ordered Cd0.25Zn0.75O in P-4m2; r²SCAN; average volume per atom: 13 Å3/atom
CsGeAs in P3m1; r2SCAN+D3(BJ); average volume per atom: 31 Å3/atom